{"formula": "tetragonal Sr2MgO2Cl2", "sg": "I4/mmm, tetragonal", "xc": "r2SCAN meta-GGA", "ΔHf [eV/atom]": -2.9}
{"formula": "monoclinic Ba2PaScAs4", "sg": "P2/m, monoclinic", "xc": "r2SCAN+rVV10", "n-type DOS effective mass [mₑ]": 0.47, "NC (300 K) [cm^-3]": 8.1e+18, "CB1–CB2 separation [eV]": 0.01, "effective mass of a hole (m*h) [mₑ]": 0.39, "m*_DOS,h [mₑ]": 0.49, "hole effective density of states (Nv) at 300 K [cm^-3]": 8.5e+18}